Calculated properties

## Sn2NiLa (Cmcm, No. 63)
r²SCAN results
formation energy: -0.70 eV per atom